First-principles data

orthorhombic Zr<sub>3</sub>TiNb<sub>2</sub>Ge<sub>4</sub> (space group Amm2, #38) by LDA -> electronic DOS in a window of about ±0.2 eV centered on the Fermi energy 0.489 states/eV per atom